## PbAu2Ag (Cmc21)
TM results
remark: doubtful
average DOS within approximately ±0.2 eV of the Fermi level: 0.380 states/eV per atom

## AuAgCs2Se2 (P-6m2)
vdW-DF3-opt1 results
mean atomic volume: 31.1 Å^3/atom